- wurtzite SiGe, +2% isotropic strain within the (0001) plane: revPBE calculated minimum direct band gap 0.183 eV